## HfZr₃Sb₂P₂ (space group P3m1, No. 156), Se on the P site (next to 3 Hf and 3 Zr), 1/8 substitution
PET-OMAD-S (machine-learned potential) results
substitution energy: 0.7 eV

## Cu3N (space group Pm-3m), Sc substituting for Cu, 1 in 24
DFT (r2SCAN) results
remark: doubtful
substitution energy: -1.0 eV